Calculated properties

r2SCAN+rVV10 predicts that tetragonal Pb5Bi3 (110) [I4/mcm] (remark: perhaps lowered by a distortion) has a surface energy of 0.5 J/m².

DFT-r2SCAN predicts that tetragonal Gd2O2Te (105) [I4/mmm] has a surface energy of 0.8 J/m².

DFT-r2SCAN predicts that monoclinic Co5Pt2 (31-1) [C2/m] has a surface energy of 1.9 J/m².

DFT-r2SCAN gives hexagonal CaZnSi (10-13) [P-6m2] a surface energy of 1.1 J/m².

DFT-r2SCAN predicts that the (001) surface of Ta18PdGe11 [C2] has a surface energy of 1.9 J/m².

r2SCAN+rVV10 gives monoclinic CoNiSb6 (001) [C2/m] (spin-restricted) a surface energy of 0.9 J/m².

DFT-r2SCAN predicts that orthorhombic CeIrGe (101) [Pnma] has a surface energy of 1.1 J/m².

DFT-r2SCAN gives rhombohedral FeRh4Si2 (0001) [R-3m] a surface energy of 1.9 J/m².

DFT-r2SCAN gives orthorhombic Bi2TiO5 (310) [Cmc21] a surface energy of 0.6 J/m².

DFT (LDA) predicts that orthorhombic Cu5Au6 (123) [Immm] has a surface energy of 1.3 J/m².

DFT-r2SCAN predicts that monoclinic Ba2YAg5S6 (20-1) [C2/m] has a surface energy of 0.6 J/m².

r2SCAN+rVV10 predicts that orthorhombic Sc2Nb3Ge3 (100) [Amm2] has a surface energy of 2.1 J/m².